hexagonal UCo₆Ge₆ (P6/mmm) by r²SCAN => ρλ product along the least favorable axis 42.2 ×10⁻¹⁶ Ω m², current spin polarisation P -12 %
Ti6MnCo5 (Immm) by r²SCAN => ρλ product along the least favorable axis 18.8 ×10⁻¹⁶ Ω m², current spin polarisation P 27 %
monoclinic MgPdZn₃ (P2₁/m) by r²SCAN => ρλ product along the least favorable axis 22.4 ×10⁻¹⁶ Ω m²
Ca3Ni3Al (Cmcm) by r²SCAN => ρλ product along the least favorable axis 36.5 ×10⁻¹⁶ Ω m²
MoAl (P4/nmm) by r²SCAN => ρλ product along the least favorable axis 22.0 ×10⁻¹⁶ Ω m²
hexagonal Y₃CuIn₃Ge₂ (P6̄2m) by r²SCAN => ρλ product along the least favorable axis 23.9 ×10⁻¹⁶ Ω m²
monoclinic Ag₅Au₆Zn (C2/m) by r²SCAN => ρλ product along the least favorable axis 11.4 ×10⁻¹⁶ Ω m²
tetragonal BaAuIn₆ (P4/mmm) by r²SCAN => ρλ product along the least favorable axis 34.3 ×10⁻¹⁶ Ω m²